Computed values

Compound	Space group	Case	Method	Remark	Result
neutral Cl-loss channel leading to rearranged NiCl(AsH₃)⁻ in gas-phase DEA to NiCl₂(AsH₃)	-	-	r2SCAN-D4//ωB97X-D3(BJ)	not checked against measurements	0 K thermochemical threshold energy 1.37 eV
beta-trisilicon tetranitride	-	N self-interstitial (Nᵢ), charge +2, spin 1/2, about Cs symmetry, nucleus: Si with 4 N at 1.67 to 1.74 Å, 1.74 Å from the atom with the most spin	HSE06	the isotropic part lacks core polarization	weakest principal silicon-29 hyperfine coupling 3.50 MHz; ²⁹Si principal hyperfine coupling constant (intermediate in magnitude) 5.55 MHz; ²⁹Si principal hyperfine coupling constant of largest magnitude 6.54 MHz
OH⁻-induced Si–Si bond breaking in SiH(OSiH₃)(SiH₃)–SiH₃ in water (cluster model for native silicon oxide)	-	3 further explicit waters, etchant at 1 mol/L, associative path	ωB97M-V/C-PCM//B3LYP-D4	this method missed its lab check; rough, as its top isn't a saddle	Gibbs energy of activation at 25 °C taken as the largest increase from the reactants or any preceding minimum 39.7 kJ/mol; base-10 logarithm of the per-bond Eyring rate in s⁻¹ at 25 °C and an etchant concentration of 1 mol L⁻¹ 5.8
hydroxylated α-cristobalite SiO₂(101) (single silanols, 4.9 OH/nm²)	-	surface O atom (bonded to Si, and to Si of the adsorbate; 0.1 Å above the adsorbate-free surface's top heavy atom) beside the adsorbed product of the step O-SiMe2(NMe2)* + H → O-SiMe(NMe2)* + CH4 (earlier: SiMe2(NMe2)2 binds at O-H and loses NMe2 as HNMe2), coverage 0.61 per nm²	r2SCAN+rVV10	the product may have lower forms	d_O-Si 1.61 angstrom; O–Si(ads) bond length 1.64 angstrom
carbon	Fd-3m	interstitial Cu atom (Cuᵢ), in the lowest form on its migration path	r2SCAN	a rival form or path lies close; this method missed its lab check	V_rel (q = 0) 16.8 Å³
wurtzite AlN doped with 8.33% In on the cation sites	-	(0001) film at +3% biaxial strain, one quasi-random Al44In4N48 cell, single domain	r2SCAN	not checked against measurements	piezoelectric coefficient e33 1.98 C/m2; piezoelectric coefficient e31 -0.40 C/m2; piezoelectric coefficient e15 -0.13 C/m2; clamped-film piezoelectric coefficient e31,f -1.09 C/m2
initially bare Ir(111), after adsorbing 5.2 Cl per nm²	-	reaction HCl(g) → Cl(surface) + 1/2 H2(g), 0.76 nm² cell	rev-vdW-DF2//r2SCAN+rVV10	r2SCAN+rVV10 missed its lab check	mean reaction energy between zero coverage and this coverage -0.82 eV
alpha-germanium	-	substitutional W (W_{Ge}), neutral, 2 unpaired electrons, 1e20 defects/cm³, 300 K, relaxation-time approximation	HSE06 (partly with r2SCAN force constants) + T-matrix and Boltzmann transport	the same calculation in r2SCAN missed its lab check; leaves out scattering by the defect's spin or reorientation; from a small supercell, whose images affect the defect strongly	phonon frequency at 50% cumulative lattice thermal conductivity 0.98 THz; phonon MFP at 50% thermal conductivity accumulation 910 nm
gas-phase dissociation NiMe⁻ → Ni + CH3⁻	-	-	ωB97M-V//ωB97X-D3(BJ)	not checked against measurements; the double hybrid and the other functionals disagree; a ground state's spin is unsure	dissociation energy (T = 0 K) 2.94 eV
amorphous In-Ga-Zn oxide (In:Ga:Zn = 2:1:2)	-	O atom (bonded to 1 In, 1 Ga and 2 Zn at 1.94 to 2.22 Å), defect-free, quenched sample 1	r2SCAN with semicore states	such values missed their lab check; a learned potential made the glass	¹⁷O quadrupolar coupling constant C_Q -2.08 MHz
Co	P63/mmc	cleavage through a sheet of interstitial C in the (0001) plane, 4.78 C per nm² or 1 per 4 primitive cells of the plane, neutral cell, cut between atomic planes 1.98 Å apart	PBEsol	not checked against measurements	E_seg per C atom (bulk → relaxed cleavage surface, negative values weaken cohesion) 0.09 eV; relative change in relaxed work of separation with respect to the pure crystal 1.4 %; relaxed work of separation W_sep (both surfaces combined) 5.14 J/m²
process H₂O + GeF(SiH₃)₃ → GeF(OH)(SiH₃)₂ + SiH₄ in the aqueous phase	-	undissociated molecules at 1 mol/L in pure water, no explicit solvent	LC-ωPBE-D3(BJ)/SMD//B3LYP-D4	checked against only a few measurements	reaction Gibbs energy Δ_rG at 25 °C -15.6 kJ/mol